Formula  Space group  System  Theory  Diagonal component of the isotropic elastic dipole tensor, P11 = P22 = P33 (charge state +1, EF at VBM, positive for lattice expansion) [eV]
zinc-blende InP  F-43m  Ru on In's site, in its lowest form at each charge  DD-r²SCAN  -7.0